Q: What does PBE0-D3(BJ) give for the gas-phase reaction HN(CH3)2 → CH3NCH2 + H2?
A: The modulus of the imaginary harmonic frequency of the transition structure is 2145 1/cm, the transition-state C–H bond length for the bond being broken is 1.517 Å, the transition-state N–H bond length for the bond being broken is 1.447 Å and the H···H distance in the TS, forming bond is 1.068 Å.

Q: What does transition-state theory on rev-vdW-DF2//r²SCAN+rVV10 give for the reaction [CH3O3S]* + Hf(NMe2)4 → NMe2* + [CH3O3S]Hf(NMe2)3 (Hf(NMe2)4 = tetrakis(dimethylamido)hafnium) at a full inhibitor layer of methanesulfonic acid (bound by MeSO3H + OH* → CH3SO3* + H2O; 3.4 per nm²) on a-SiO₂ slab with 4.1 surface OH per nm² (A = 1.45 nm², P = 10 Pa) (remark: not checked against measurements; an unconfirmed saddle; one patch of a glass that a learned potential made; the slab has a lower form; with estimated vibrations)?
A: The activation energy for reaction out of the adsorbed state from the Arrhenius equation at 250 °C is 0.92 eV, the decadic logarithm of the rate coefficient in s⁻¹ for reaction out of the adsorbed state at 250 °C is 4.2, the lg(k_rev/s⁻¹), T = 250 °C is -1.5 and the log10 of the fraction of impinging molecules that react at 250 °C is -11.8.